formula	case	functional	remark	result
polar orthorhombic (Pca21) ZrO2 with Ti on 18.8% of the cation sites	stress-free, one quasi-random Zr26Ti6O64 cell, single domain, axis 1 the long one and 3 along the polarization as counted from fluorite	r2SCAN+rVV10	not checked against measurements; uncertain, as one strain is very soft	d31 -37.9 pm/V; d32 -6.5 pm/V; d15 -22.9 pm/V; d24 7.2 pm/V
aqueous Si-N bond scission in Si(NHSiH₃)F₂-NHSiH₃ (a cluster representing silicon nitride) by HF in the presence of H₃O⁺	microsolvated by 3 additional H2O, c(preassociated etchant) = 1 mol/L, associative path	PBE0-D3(BJ)/SMD//B3LYP-D4	this method missed its lab check	free energy of the pre-reaction complex with respect to the isolated reactants at 25 °C 27.3 kJ mol⁻¹; ΔG of the first intermediate (adduct) vs. separated reactants at 25 °C 39.1 kJ mol⁻¹; G(INT2, adduct) − G(separated reactants) at 25 °C -4.7 kJ mol⁻¹; Gibbs free energy change at 25 °C from the isolated reactants to the third transition state (transfer of hydrogen) 11.1 kJ mol⁻¹; Int3 adduct free energy vs. free reactants (25 °C) -4.0 kJ mol⁻¹; Gibbs free energy of the fourth intermediate (adduct) relative to the separated reactants at 25 °C -58.5 kJ mol⁻¹